Computed values

We ran r²SCAN on an O atom (bonded to 3 In and 1 Zn; 2.75 Å from the defect) at an O vacancy (charge +2; the missing O was bonded to 3 In and 1 Zn; nearest metals Zn at 1.7 Å, In at 2.2 Å, In at 2.3 Å, Ga at 3.1 Å and Ga at 3.3 Å) in InGaZnO4 in the amorphous state (remark: such values missed their lab check; a learned potential made the glass; includes a lasting rearrangement of the glass) and found that its electric quadrupole coupling constant C_Q of the O-17 nucleus is 3.29 MHz and its electric-field-gradient (EFG) asymmetry η is 0.74.